Simulation summary

scalar-relativistic LDA run on neutral Ti atom interacting with a neutral Ga atom in vacuum, lowest-energy electronic solution found, head-on encounter, energy as ECM (remark: not checked against measurements) finished: minimum interatomic separation R_min in a collision at 1000 eV = 0.524 Å, minimum interatomic separation R_min in a collision at 3000 eV = 0.3635 Å
CCSD(T)//ωB97X-D3(BJ) run on dissociative electron attachment to gas-phase RhO3 yielding O⁻ and RhO2 (remark: not checked against measurements) finished: thermochemical threshold at 0 K = 1.37 eV